In3PAs2 (Pmm2), (001)-plane biaxial strain: -1% by DFT-r2SCAN => E(ε) − E(0) 1.467 meV per atom, mean in-plane stress σ∥ (positive = tensile) -0.863 GPa
LaSc2F9 (Cmmm) by DFT-PBEsol => calculated band gap 6.10 eV
Cd4SeTe3 (R3m) by Stillinger-Weber (force field) => V/N 32.3 Å3/atom
As2S3, free-standing 2D crystal, in-plane uniaxial ε = -2%, ⊥ shortest lattice translation by DFT-PBEsol => CBM depth below vacuum 3.78 eV